First-principles data

According to r2SCAN, for the best-conducting or the mean polarisation, NiSiTe (space group F4̄3m, #216) has an energy of the lowest plasmon for the best-conducting or the mean polarisation of 18.45 eV.
At the r2SCAN, for the best-conducting or the mean polarisation level, BaNb2O5 (space group Pmma) shows an energy of the lowest plasmon for the best-conducting or the mean polarisation of 1.96 eV.
According to PBEsol, for the best-conducting or the mean polarisation, LiMgGe (space group Pmmn) (wavelength: 250, thickness: 10) (remark: above a zero of ε1 at 1.93 eV that is too damped to count) has an energy of the lowest plasmon for the best-conducting or the mean polarisation of 13.67 eV.
At the r2SCAN+rVV10, for the best-conducting or the mean polarisation level, Na₂PdSn₃ (space group P4/mmm, #123) shows an energy of the lowest plasmon for the best-conducting or the mean polarisation of 12.12 eV.